Simulation summary

Cu₂HgAl₂S₅ (space group Cm, #8), 53% unlike-species pairs, Cm ordering
functional: MACE-MPA-0 (machine-learned potential)
energy relative to the Cm order with 68% unlike pairs: 41.06 meV/atom